First-principles data

Compound & Symmetry & Case & Functional & Remark & Electron effective mass [m_e] & observed \\
\hline
CdIn$_{2}$S$_{4}$ & R$\bar{3}$m & - & HLE16 & - & 0.41 & CdIn2S4 (phase not stated): electron mass = 0.19 m_e (70 to 500 K, Hall and Seebeck effects) \\
NiAs-type MgTe & P63/mmc & - & r2SCAN & - & 0.29 & - \\
ordered Sn$_{0.5}$Si$_{2.5}$N$_{4}$ & Pm & strained +6.75% in shear between [010] and [001] & GFN1-xTB (tight binding) & doubtful & 1.17 & - \\
CO$_{2}$ phase I & - & pressurized to 8 GPa & r2SCAN-L & - & 1.21 & - \\